crystal & space group & method & % change in a per 1% change in cell volume & relative change in cell parameter c (%) for a relative volume change of 1% \\
\hline
ordered AgIn$_{0.5}$Al$_{0.5}$Se$_2$ & #82 & r2SCAN+rVV10 & 0.28 & 0.44 \\